r²SCAN predicts that Au2Pd2Mn (C2/m) has a states at Fermi level with spin-orbit coupling of 0.34 per eV per atom. HSE06 gives TiBaF5 (C2/c) a computed least direct gap of 3.61 eV.